DFT-r2SCAN run on Al2InSb3 in I-4m2, tetragonal, (100) surface plane, thickness t = 8.9 Å finished: CBM depth below vacuum = 3.98 eV